Simulation summary

Calculations on ordered CdSe0.25Te0.75 (space group Cm, no. 8) with r2SCAN+rVV10 (remark: doubtful: it includes the strain energy of another functional's geometry) yield an energy relative to the Pm structure of 0.86 meV/atom.